First-principles data

Calculations on tetragonal CCl4 (No. 121) with PBE+D3 yield a calculated minimum direct energy gap of 4.22 eV.

Calculations on cubic Cd2Mg3Pd2Sc5 (No. 216) with r²SCAN yield a heat of formation of -0.4 eV per atom.

With r2SCAN+rVV10, we obtain for Be3HCl5 (Cc) a heat of formation of -1.4 eV per atom.

Calculations on orthorhombic B2CeIr2 (No. 70) with GGA-PBE yield a B0 of 190 GPa.

With HSE06, we obtain for cubic perovskite O3SnSr a calculated Eg of 3.2 eV. In the lab, O3SnSr (Pnma) shows a band gap of 4.0 eV (approximate value).

Calculations on PdSn2Bi (P-3m1) with r²SCAN yield a B0 of 61 GPa.

With r²SCAN, we obtain for monoclinic Mo8P5 (No. 6) a magnetization M of 0.0 μ_B/atom.

With r²SCAN, we obtain for orthorhombic BNi2Rh (No. 63) (remark: the magnetic order is undecided) a maximum local magnetic moment of 0.21 Bohr magnetons, a saturation magnetic polarisation Js of 0.16 T, a magnitude of the spin polarisation P at the Fermi energy of 40 % and an energy by which FM order is favored over the best competing order of 2 meV per magnetic atom.

Calculations on antiperovskite BInSc3 (No. 221) with GGA-PBE yield a ρ_calc of 4.20 g/cm³, an energy relative to competing phases of 83 meV atom⁻¹, a cohesive energy of 4.59 eV per atom and an electronic density of states at the Fermi level N(EF) of 1.02 per eV per atom.

With r²SCAN, we obtain for Sr2Ru2GeN (Immm) a ρ_calc of 6.11 g/cm³, an energy relative to competing phases of 39 meV atom⁻¹, a cohesive energy of 4.65 eV per atom and an electronic density of states at the Fermi level N(EF) of 0.46 per eV per atom.

Calculations on tetragonal AsCsIr2Sn (No. 107) with r²SCAN yield a volume of 27 Å³/atom.

With r²SCAN, we obtain for monoclinic HfO4Th (No. 15) a volume of 14 Å³/atom.